DFT results

| compound | space group | case | functional | result |
|---|---|---|---|---|
| Zr2Ga | I4/mcm | (101) surface | r²SCAN | surface formation energy 1.8 J/m2 |
| 0.8-µm-thick Al3GaP4 layer doped at 1 × 10¹⁵ cm⁻³ | - | - | PBEsol | mixing energy relative to the binary end members 3.1 meV atom⁻¹ |
| LiSiBO4 | I-4 | - | r²SCAN | shear modulus μ 77 GPa; E 184 GPa |
| NaLaSiSe4 | P212121 | - | r2SCAN+rVV10 | heat of formation -1.4 eV atom⁻¹ |